Computed values

## HfO2 (Pca21), Zr on Hf's site next to a vacancy of O, charge +1, spin 1/2, on the O site with 3 Hf at a mean 2.10 Å, about C1 symmetry, nucleus: Hf with 7 O at 2.04 to 2.26 Å, 6.43 Å from the atom with the most spin
r2SCAN on HSE06 geometries results
remark: the electron may be partly the host's own
∫(ρ↑ − ρ↓) dV over the atom's Voronoi cell: 0.005 electrons

## non-crystalline GeSe, reaction Ge-Se + CH3OH → Ge-OCH3 + H-Se of one molecule with one Ge-Se bond, mean over 3 typical bonds
r2SCAN on r2SCAN+rVV10 geometries results
remark: the same calculation in r2SCAN+rVV10 missed its lab check on reaction energies; a learned potential made the glass; many such bonds gave no path; at some sites the search may have missed a lower form; at some sites it includes a lasting rearrangement of the glass
reaction energy ΔE referenced to the isolated molecule and the bare glass, negative if favorable: 2.00 eV

## amorphous La2Hf2O7, reaction La-O + NH3 → La-NH2 + H-O of one molecule with one La-O bond, at one 2.57 Å bond picked as typical, with the attacked La bonded to 6 O, and the leaving O to 4 La at angles of 97°, 98° and 146° to the bond
PBE0-D3(BJ) on r2SCAN+rVV10 geometries results
remark: barely checked against measurements; a learned potential made the glass; other bonds change too; probably about 0.2 eV too low, to judge by coupled cluster on molecules; the search is unsure in glasses with a metal; the attacked bond doesn't fully break; a higher saddle may lie on the way
reaction barrier measured from the free molecule and the empty glass: 1.60 eV

## SiOₓ (amorphous, x = 1.75, cell formula Si40O70), one NH3 molecule
transition-state theory on r2SCAN+rVV10 results
remark: not checked against measurements; the glass is a bond-switching model; may hold only below about 10^3 Pa; uncertain by an order of magnitude or more; a real film may be far more permeable; in some cells a lower path may be missing
log10 permeability in mol/(m s Pa) at 25 °C (dilute-gas limit, median of 5 cells): -25.3

## amorphous Si3N4 with 4.3 F and 4.3 NH per nm², W atom (bonded to 6 F, and to N of the surface) of intact adsorbed WF6, coverage 0.86 per nm²
HSE06 ΔSCF on r2SCAN+rVV10 geometries results
remark: its lab check passed, but had no case like this; one small patch, and a learned potential made the glass; the surface is metastable, as it has a lower form; its calibration, in a metal, may not carry over; at best metastable, as a reacted form is lower; less sure, as electrons probably drifted into a level that the hole pulls down; functionals disagree widely; less sure for a transition metal in a compound
W 4f7/2 BE (vs. E_vac of the adsorbate-free surface, one-point calibration to experiment): 43.19 eV

## InAlP2 (P-4m2) with Te on 6.25% of the P sites (1.4×10²¹ cm⁻³), ordered alloy, periodic array of neutral dopants, at the undoped r2SCAN lattice, no spin-orbit coupling
LAK on r2SCAN geometries results
remark: not checked against measurements
free electrons per dopant: 1

## 4H-SiC (P63mc), boron substituting for silicon complexed with the carbon self-interstitial (B_Si–C_i), in its lowest form at each charge
r²SCAN results
remark: its two charges lie on unlike sites or axes; not checked against measurements
transition level ε(0/-1) measured from the VBM: 2.33 eV
∂(ε(0/-1) − E_VBM)/∂P: -5 meV/GPa
pressure derivative of the (0/-1) level depth below the conduction-band minimum: 7 meV/GPa

## amorphous In-Zn-O with In:Zn = 1:1, O atom (bonded to 4 Zn; 3.47 Å from the defect) at an O vacancy (charge 0; the missing O was bonded to 1 In and 3 Zn; nearest metals In at 1.5 Å, Zn at 1.9 Å, Zn at 2.2 Å, Zn at 2.9 Å and Zn at 3.3 Å)
r²SCAN results
remark: such values missed their lab check; a learned potential made the glass
oxygen-17 quadrupolar coupling C_Q: 2.45 MHz
quadrupolar asymmetry parameter ηQ: 0.44

## SiI3–NiSi(010) adsorption system (nickel/silicon surface termination, Miller indices in the b < a < c setting)
rev-vdW-DF2 results
remark: an adsorbate has partly split; some starts fell apart, so it may be short-lived
shortest adsorbate-to-substrate I–Ni bond distance: 2.61 Å
shortest bond between an Si atom of the adsorbate and an Si atom of the surface: 2.40 Å
shortest adsorbate-to-substrate I–Si bond distance: 2.73 Å
d_max(I-Si) within the adsorbate: 3.06 Å

## α-cristobalite SiO2(101) with 4.9 Q³ silanols/nm², C atom (in a molecule with no bond to the surface; bonded to N and 3 C) of intact adsorbed tBuNH2, coverage 0.61 per nm²
PBEsol ΔSCF on r2SCAN+rVV10 geometries results
remark: not checked against measurements
core-level C 1s binding-energy shift (relative to C bonded to N and 3 C in gaseous tBuNH2): 0.12 eV

## H2O* dissociating to OH* + H* on Rh(111) at 2.5 Me-amd/nm², 1.57 nm² cell, Me-amd: N,N'-dimethylacetamidinate
harmonic transition-state theory on rev-vdW-DF2 results
remark: this method missed its lab check on clean surfaces' barriers
log₁₀ of the forward rate constant kf (s⁻¹) at 200 °C: 3.6
log₁₀ of the forward rate constant kf (s⁻¹) at 300 °C: 4.9
log₁₀ of the forward rate constant kf (s⁻¹) at 400 °C: 5.8
common logarithm of the rate constant of the back reaction in s⁻¹ per site, at 300 °C and unit coverages: 6.1

## amorphous Ga-Zn-O with Ga:Zn = 5:1, O atom (neighbours Ga at 1.85 Å (which has 4 O), Ga at 1.89 Å (5 O), Ga at 2.06 Å (6 O)), defect-free, quenched sample 6
HSE06 ΔSCF on r2SCAN geometries results
remark: not checked against measurements; a learned potential made the glass
ΔBE(O 1s) relative to the O mean in the defect-free film: -0.44 eV

## (110) surface of silicon with every outermost atom terminated by a single hydrogen atom, etch step (*Si)(*SiH)SiF2 + HF(g) + HF(g) → (*SiH)SiF3 + *SiH + HF(g) (HF breaking the Si-Si back bond, with a second HF as the proton's relay; once the site has reacted with 1 HF), 1.25 nm² cell
r2SCAN+rVV10 results
remark: the relay never takes the proton
zero-point energy correction to the barrier relative to the adsorbed reactant: -0.12 eV
ZPE correction to the transition-state energy relative to the separated reactants: 0.03 eV

## amorphous In-Ga-Zn oxide (In:Ga:Zn = 2:1:2), O atom (bonded to 2 In and 1 Ga; 3.32 Å from the defect) at an O vacancy holding one H (charge +1; as H on metal; the missing O was bonded to 2 Ga and 1 Zn; nearest metals Ga at 1.7 Å, Zn at 2.1 Å, Ga at 2.8 Å, Zn at 2.9 Å and In at 3.4 Å)
r²SCAN results
remark: not checked against measurements; a learned potential made the glass; includes a lasting rearrangement of the glass; without the cell's charged background, about 0.2 eV higher per unit of positive charge; with the core hole its sign may differ
O 1s BE shift (initial state only) vs. mean O BE of the defect-free film: 0.03 eV
initial-state O 1s core-level binding energy shift relative to the same atom in the defect-free structure: 0.38 eV

## cubic SrTiO3 (Pm-3m) doped with Cl on 4.17% of the O sites (2.1×10²¹ cm⁻³), periodic array of neutral dopants, at the undoped r2SCAN lattice, no spin-orbit coupling
r²SCAN results
remark: the same calculation in HSE06 missed its lab check; forms that distort the whole host were lower
calculated ΔEg on doping (host-like band edges): 0.125 eV

## low-density amorphous InGaZnO4 (5.24 g/cm³), O atom (bonded to 2 In and 1 Zn; to 1 In and 2 Zn without the defect; 2.77 Å from the defect) at an O vacancy with one H 3.7 Å away (charge -1; as H on metal; the missing O was bonded to 1 In and 2 Zn; the metals nearest to the vacant site are In at 1.7 Å, Zn at 1.8 Å, Zn at 1.9 Å, Zn at 2.5 Å and Zn at 3.2 Å)
HSE06 on r2SCAN geometries results
remark: such values missed their lab check; a learned potential made the glass; metals trap two of the electrons, and in HSE06 such forms are almost never as stable as charge +1
oxygen-17 quadrupolar coupling C_Q: 6.26 MHz

## wurtzite GaN (P63mc), Ca on Ga's site next to Mn on Ga's site, charge -1, spin 2, about Cs symmetry, nucleus: Ga with 4 N at 1.94 to 1.95 Å, 3.12 Å from the atom with the most spin, mean of 2 alike
r2SCAN on HSE06 geometries results
remark: the isotropic part lacks core polarization; in a test radical the isotropic part was over 25% off the all-electron value
Fermi contact term for ⁶⁹Ga: 11.1 MHz
⁶⁹Ga anisotropic hyperfine parameter b (A∥ = a + 2b): 0.67 MHz

## interstitial H near the interface of SiO2 on the polar faces of GaN, 1.5 Å into the amorphous SiO2 from interface 1, the Ga face, (0001), of GaN against SiO2, bonded to 1 O at charge +1, bonded to 1 Ga at charge -1
HSE06 results
remark: one site in one model; a metastable level; the H stays a proton, with its electrons on the stack's own atoms; this method missed its lab check
(+1/0) charge transition level above the VBM of GaN: 2.97 eV
Ec − E(+1/0), GaN: 0.24 eV
(+1/0) charge transition level above the VBM of amorphous SiO2: 4.02 eV
trap depth below the conduction band of amorphous SiO2, +1/0 transition: 3.45 eV
(0/-1) charge transition level above the VBM of GaN: 2.12 eV
Ec − E(0/-1), GaN: 1.10 eV

## HCl-induced splitting of Sn(OH)F2-OSn(OH)3 (SnO2 model cluster) at its Sn–O bond under aqueous conditions, 3 further explicit waters, etchant at 1 mol/L, its parts already together, a path on which the metal first binds the new group
LC-ωPBE-D3(BJ)/SMD//B3LYP-D4 results
remark: this method missed its lab check; the change with temperature is unreliable; the metal has fewer neighbors than in many solids, so may react far more easily than its film; the metal may hold too few waters; ωB97M-V's barriers on metals are below measured ones; forms with a further bridge, which can be much lower, were left out
log10 of the Eyring rate constant per bond (s⁻¹) at 80 °C and 1 M preassociated etchant: 3.9

## zircon-type ZrSiO4, copper substituting for zirconium (Cu_Zr)
DD-RSH-CAM results
remark: this method missed its lab check
q_max (stable charge states): 1 e
lowest stable defect charge state: -3 e

## Ti at the Co site of the Σ9 (221) symmetric tilt grain boundary about [1-10] in fluorite CoSi2, 2.36 solute atoms per nm²
r2SCAN + Landauer transport results
remark: this method missed its lab check on pure metals' clean boundaries; the solute changed the boundary's structure; may not be converged
excess specific resistance relative to the clean boundary: 0.41 fΩ m²
RA product: 2.39 fΩ m²
mean electron reflectivity: 66.0 %
Landauer–Büttiker conductance per unit area: 0.2761 ×10¹⁵ S/m²

## amorphous Ga2O3, Ga atom (bonded to 4 O; 2.74 Å from the defect) at an O vacancy (charge 0; the missing O was bonded to 3 Ga; nearest metals Ga at 1.6 Å, Ga at 1.6 Å, Ga at 2.7 Å, Ga at 3.1 Å and Ga at 3.6 Å)
r²SCAN results
remark: such values missed their lab check; a learned potential made the glass
⁷¹Ga QCC (C_Q): -10.7 MHz
quadrupolar asymmetry parameter ηQ: 0.23

## amorphous In-Ga-Zn-O (In:Ga:Zn = 10:1:1), O atom (bonded to 4 In; 3.33 Å from the defect) at an O vacancy holding two H (charge +2; as one H on metal and a hydroxyl; the missing O was bonded to 3 In and 1 Ga; nearest metals Ga at 1.8 Å, In at 2.2 Å, In at 2.5 Å, In at 2.8 Å and In at 3.6 Å)
HSE06 on r2SCAN geometries results
remark: such values missed their lab check; a learned potential made the glass; includes a lasting rearrangement of the glass; the sign means little, as η is near 1
oxygen-17 quadrupolar coupling C_Q: 1.59 MHz

## CHOH* → HCO* + H* on the Al-terminated Ni2Al3(10-11) surface
RPBE//rev-vdW-DF2 results
remark: not checked against measurements
reaction energy at infinite separation of the adsorbed species: -1.31 eV

## fluorinated α-Al2O3(0001), with 10.2 F per nm², ligand transfer F* + GaCl3 → Cl* + GaFCl2, which hands Cl to a top Al atom (originally bonded to 2 O and 2 F), 1.37 nm² cell
transition-state theory on r2SCAN+rVV10 results
remark: this method missed its lab check on barriers; a higher saddle may lie on the way; the products lie above the transition state; the starting site has a lower form
log10 of the first-order rate constant in s⁻¹ for reaction of the adsorbed reactant at 150 °C: 7.0
log10 of the first-order rate constant in s⁻¹ for reaction of the adsorbed reactant at 250 °C: 8.0
log10 of the first-order rate constant in s⁻¹ for reaction of the adsorbed reactant at 350 °C: 8.7

## intact Hf–O bond close to the HfO2/Si(001) interface, 1.7 Å into the amorphous HfO2 from interface 1, the upper (001) face of Si against HfO2, total charge 0, reaction: among the atoms of Hf-O + H2O, a step that breaks Si-O, Hf-O and O-H and forms Si-O, Si-O and O-H
r2SCAN + harmonic transition-state theory results
remark: one path at one site in one model; a more direct path may be much lower; more than one step, with one saddle converged; only H's modes are counted, with one too many at the saddle; no tunnelling; not checked against measurements
hydrogen-to-deuterium isotope effect on the forward reaction rate at 125 °C: 1.3
hydrogen-to-deuterium isotope effect on the forward reaction rate at 400 °C: 1.1

## non-crystalline MgAl2O4, one Kr atom, at one cell's bottleneck, in a ring of 4 Al, 2 Mg and 6 O atoms, centred 1.55 Å from the nearest atom of the undisturbed glass, closest contact Kr to Al 2.59 Å
r2SCAN+rVV10 results
remark: a learned potential made the glass; bonds of the glass change; a lower path may be missing
distance covered in the barrier-crossing hop: 4.4 Å
maximum net displacement of a glass atom in the jump over the barrier: 1.5 Å
energy barrier for that single jump from its higher-energy side at coarser settings: 1.60 eV
Em of that single hop from its lower-energy site (coarser settings): 2.42 eV

## intermediate minimum on the potential energy surface for the gas-phase ligand exchange IrCl3 + AlI3 → IrCl2I + AlClI2, triplet, with both the old and the new bonds
ωB97X-D3(BJ) results
entropy minus the summed entropies of the isolated reactants, all at 1 bar and 298 K: -184.0 J/(mol K)
additional inter-reactant Ir–Al bond distance: 2.77 Å
Mayer bond index of the additional Ir–Al bond joining the two reactants: 0.18
additional inter-reactant Ir–I bond distance: 2.81 Å
Mayer bond index of the additional Ir–I bond joining the two reactants: 0.39
net Hirshfeld charge on the first reactant moiety: -0.23 e

## near-interfacial V_O in an amorphous La2O3/SiO2 bilayer, both layers amorphous, 1.2 Å into the amorphous SiO2 from interface 1, total charge 0, reaction: Si-Si + HF → Si-F + H-Si
HISS results
remark: one path at one site in one model; may include a change elsewhere in the stack; the products have a lower arrangement; not checked against measurements
reverse reaction barrier: 3.10 eV
reaction energy, ΔE: -1.39 eV

## freestanding Hf0.5Zr0.5O2 membrane with (001) faces and 6 cation layers, derived from the monoclinic P21/c polymorph, Hf and Zr in alternate planes, 2×1 cell, bare, doped with 2 Gd for Hf and 1 O vacancy per 53 Å² cell, dopants in the second cation layer at the face with the lower vacuum level before doping
r2SCAN+rVV10 results
remark: not checked against measurements; includes a lasting rearrangement of the host
dissolution energy of bixbyite Gd2O3 with displaced host cations forming monoclinic HfO2: 0.495 eV per Gd
doping-induced change in the vacuum-level step (face with the higher undoped vacuum level minus face with the lower): 0.57 eV

## a free-standing (101) film of 8 cation layers cut from polar orthorhombic (Pca21) ZrO2, polar axis c, with 1 × (O replaced by 2 F) on each face per 37 Å² cell, faces named by its polarization as cut
PBEsol on r2SCAN+rVV10 geometries results
remark: not checked against measurements; the film left that phase as it relaxed, and what it became depends on the search; the bare film is only metastable
substitution energy per O replaced with 2 F, relative to the clean slab, with HF as reactant and H2O as by-product (negative if exothermic): -3.425 eV

## reactant complex of the gas-phase protolysis W((CH3)3CN)2(N(CH3)2)2 + N2H4 → W((CH3)3CN)2(N(CH3)2)(NH2NH) + HN(CH3)2, singlet
ωB97M-V//ωB97X-D3(BJ) results
remark: not checked against measurements
relative enthalpy at 298 K (vs. separated reactants): -24.5 kJ/mol